{"compound": "Mg₂NiPd", "space_group": "Fm3̄m", "method": "PET-OMat-S (machine-learned potential)", "bulk modulus [GPa]": 93}
{"compound": "GaAlPBi", "space_group": "P4̄m2", "method": "r2SCAN meta-GGA", "bulk modulus [GPa]": 61}
{"compound": "ZrV₂N", "space_group": "P4/nmm", "method": "PET-OMAD-S (machine-learned potential)", "bulk modulus [GPa]": 201}
{"compound": "Cd2AlPN4", "space_group": "Pmn21", "method": "DFT (PBEsol)", "bulk modulus [GPa]": 170}
{"compound": "BaPdZn2", "space_group": "R-3m", "method": "PET-OMAD-S (machine-learned potential)", "bulk modulus [GPa]": 50}
{"compound": "Na2YKI5Br", "space_group": "P1", "method": "DFT (PBEsol)", "bulk modulus [GPa]": 9}
{"compound": "Mg₃YPd₄", "space_group": "P4/mmm", "method": "PET-OMAD-S (machine-learned potential)", "bulk modulus [GPa]": 95}
{"compound": "Cd₂InPN₄", "space_group": "Pmn2₁", "method": "DFT (PBEsol)", "bulk modulus [GPa]": 152}